Calculated properties

Task: estimate the r2SCAN result for O12P4Ti (space group Pbcn, no. 60).
Answer: magnetic moment 0.00 Bohr magnetons per atom

Task: estimate the the RPA on the rivals' mixture (on r2SCAN's orbitals) result for Hf3N4Sc (space group Pm-3m, no. 221).
Answer: RPA energy relative to competing phases 11 meV atom⁻¹